Q: What does DD-RSH-CAM give for a Cr interstitial defect (Cr_i) in ordered In0.5Al0.5P (#115) (remark: a lower state may be missing; less sure for a partly filled d or f shell; this method missed its lab check)?
A: The (2+/+) defect level above the top of the valence band is 0.38 eV and the (2+/+) defect level below the bottom of the conduction band is 1.99 eV.

Task: estimate the r²SCAN result for an In atom (bonded to 6 O; 3.98 Å from the defect) at an O vacancy holding one H (charge -1; as H on metal; the missing O was bonded to 4 In; nearest metals In at 2.1 Å, In at 2.2 Å, In at 2.3 Å, In at 2.4 Å and Ga at 2.7 Å) in amorphous In-Ga oxide (In:Ga = 2:1) (remark: not checked against measurements; a learned potential made the glass; it may ionize in a larger cell; metals trap two of the electrons, and in HSE06 such forms are almost never as stable as charge +1; without the cell's charged background, about 0.2 eV higher per unit of positive charge; with the core hole its sign may differ).
Answer: In 1s binding energy shift in the initial-state approximation, relative to the In mean in the pristine film -0.14 eV and In 1s binding energy shift in the initial-state approximation, relative to the same atom without the defect -0.07 eV